DFT results

PBEsol gives Co3FeAl4 (space group P4/mmm) a heat of formation of -0.6 eV atom⁻¹.
PET-OMat-S (machine-learned potential) predicts that FeRhCu2 (space group P4/mmm) has a heat of formation of 0.0 eV atom⁻¹.
PBEsol gives Ta5W4Mo (space group P4/mmm) a heat of formation of -0.1 eV atom⁻¹.
PBEsol predicts that BaCa2Zn2Ga2 (space group #166) has a heat of formation of -0.3 eV atom⁻¹.
LAK gives FeWP2 (space group P-6m2) (remark: doubtful: it includes the strain energy of another functional's geometry) a heat of formation of -0.1 eV atom⁻¹.
HSE06 gives Sc6AlGaO (space group #131) (remark: doubtful: it includes the strain energy of another functional's geometry) a heat of formation of -1.0 eV atom⁻¹.
HSE06 gives ScInGaAlSe6 (space group #146) a heat of formation of -0.9 eV atom⁻¹.
LDA predicts that PbCdS2 (space group P3m1) (remark: doubtful: it includes the strain energy of another functional's geometry) has a heat of formation of -0.5 eV atom⁻¹.
SevenNet-l3i5 (machine-learned potential) predicts that Ca2LaIn9 (space group #139) has a heat of formation of -0.4 eV atom⁻¹.
r2SCAN+SOC gives YHf3N4 (space group #194) a heat of formation of -1.9 eV atom⁻¹.
PBEsol predicts that UAsSb (space group P4/nmm) has a heat of formation of -0.4 eV atom⁻¹.
rev-vdW-DF2 gives CuIrI6 (space group C2/m) a heat of formation of -0.4 eV atom⁻¹.
r2SCAN+D3(BJ) predicts that CuInSb (space group #107) has a heat of formation of 0.2 eV atom⁻¹.
AM05 gives Y3Ni2Ag3 (space group #189) (remark: doubtful: it includes the strain energy of another functional's geometry) a heat of formation of -0.3 eV atom⁻¹.
PBEsol predicts that Al7P2BiSb4 (space group #160) has a heat of formation of -0.1 eV atom⁻¹.
PBEsol gives VWO5 (space group #15) a heat of formation of -2.3 eV atom⁻¹.
PET-OMAD-S (machine-learned potential) gives Sn3SSeTe (space group C2) (C2 order with 71% unlike pairs) (remark: doubtful) a heat of formation of -0.4 eV atom⁻¹.
PBEsol predicts that Mo2RuCo5 (space group Amm2) has a heat of formation of -0.1 eV atom⁻¹.
HSE06 gives YIn3AlN5 (space group R3m) a heat of formation of -0.4 eV atom⁻¹.
LDA predicts that AuTlBr4 (space group #12) (remark: doubtful: it includes the strain energy of another functional's geometry) has a heat of formation of -0.6 eV atom⁻¹.
HSE06 predicts that ScGaGe (space group #63) has a heat of formation of -0.6 eV atom⁻¹.
SCAN+rVV10 gives MgCdHg2Se4 (space group #25) a heat of formation of -0.6 eV atom⁻¹.
mBEEF gives Pd3TiTeSe7 (space group #8) (remark: doubtful: it includes the strain energy of another functional's geometry) a heat of formation of -0.4 eV atom⁻¹.
PBEsol predicts that MgMnH6 (space group #149) (remark: not the ground state) has a heat of formation of 0.2 eV atom⁻¹.
r²SCAN gives Fe14AlGe (space group Cmmm) (remark: doubtful) a heat of formation of -0.1 eV atom⁻¹.
PBEsol predicts that CsRbPb2Br6 (space group #123) has a heat of formation of -1.4 eV atom⁻¹.
MACE-MPA-0 (machine-learned potential) gives Ba3HfSnO7 (space group #107) a heat of formation of -2.9 eV atom⁻¹.
AM05 gives Nb2RuIrO8 (space group #44) (remark: doubtful: it includes the strain energy of another functional's geometry) a heat of formation of -1.8 eV atom⁻¹.
PET-MAD-S 1.6+D3(BJ) (machine-learned potential) gives C6H8I4Hg2N2 (space group #2) a heat of formation of -0.2 eV atom⁻¹.
RPA@r2SCAN gives Pt5Ge (space group #12) (remark: doubtful: it includes the strain energy of another functional's geometry) a heat of formation of -0.1 eV atom⁻¹.
RPA@r2SCAN gives ZnSnH6 (space group R-3) (remark: doubtful: it includes the strain energy of another functional's geometry) a heat of formation of 0.4 eV atom⁻¹.
PET-MAD-S 1.6+D3(BJ) (machine-learned potential) gives Li2MgCl4 (space group #65) a heat of formation of -2.2 eV atom⁻¹.